First-principles data

| crystal | space group | case | theory | remark | result |
|---|---|---|---|---|---|
| Pd$_3$Sb | #59 | (100) slab | DFT-r2SCAN | perhaps lowered by a distortion | surface energy per unit area 0.95 J/m² |
| K2CrO3 | C2/c | - | DFT-r2SCAN | the magnetic order is undecided | net magnetization 0.33 μB/atom |
| Zr3Ge | P42/n | (110) surface | RPBE | - | RPBE molecular adsorption energy of H$_2$ -0.12 eV |
| In$_3$CuAs$_2$Se$_2$ | #115 | (001) slab | RPBE | - | RPBE adsorption energy of CO -0.33 eV; RPBE adsorption energy of COOH 0.80 eV; RPBE adsorption energy difference (CO minus COOH) -1.12 eV |